Computed values

rhombohedral BeCd4Se5 (space group No. 160); r²SCAN (remark: without LO-TO splitting); highest zone-center phonon: 528 cm⁻¹